Simulation summary

When the aqueous cleavage of the Mo-O bond of MoO2(OH)-OMoO2OH (a cluster model of MoO3) by acid hydrolysis with H3O⁺ (1 further explicit water, etchant at 1 mol/L, hydrolysis) is calculated with LC-ωPBE-D3(BJ)/SMD//B3LYP-D4 (remark: this method missed its lab check; in ωB97M-V/SMD it lies below a neighboring minimum, so is no barrier from that side; includes the metal's uptake of water; the metal may hold too few waters; with so few waters the separated reactants lie too high, so the etchant seems too reactive; forms with a further bridge, which can be much lower, were left out), the G_rel(TS) referenced to separated reactants, Mo-O bond cleavage plus H transfer, 25 °C is 52.9 kJ/mol.

We ran ωB97M-V/SMD//B3LYP-D4 on oxidation of the Ge-Ge bond of cluster-model SiGe, GeH(SiH3)2-GeH3, by peracetic acid (PAA) in water (3 additional explicit water molecules, 1 M etchant, single-step oxidation) (remark: this method missed its lab check; probably too high, as this functional overestimates saddles with a long O-O bond) and found that its free-energy barrier relative to infinitely separated reactants, 2 Ge-O bonds form, Ge-Ge breaks, O-O breaks, H transfer, 25 °C is 151.3 kJ/mol.

We ran r²SCAN-D4/SMD//B3LYP-D4 on aqueous-phase Si–Cl bond breaking induced by the OH⁻ ion in Si(SiH3)3–Cl (model cluster for halogen-etched silicon) (2 extra explicit H2O, [etchant] = 1 M, direct route, no adduct) (remark: this method missed its lab check; no saddle was found, so a constrained structure stands in for it) and found that its G(TS) − G(separated reactants) at 25 °C for forming Si-O, breaking Si-Cl and transferring H is 33.7 kJ/mol.